DFT results

Compound & System & Theory & Remark & Log10 of the rate constant of crossing the barrier in s⁻¹ (from the adsorbed state, 300 °C) & Log10 of the rate constant of crossing the barrier in s⁻¹ (from the adsorbed state, 400 °C) \\
\hline
Si(100)-2×1 with both atoms of every dimer capped by a single H & reaction Si-H* + HfCl4 → Si-HfCl3* + HCl (ligand exchange on a hydrogen-ended surface), slab model with a 1.18 nm² lateral cell & transition-state theory on ωB97M-V//r2SCAN+rVV10 & not checked against measurements; the products lie above the transition state & -2.8 & -0.4 \\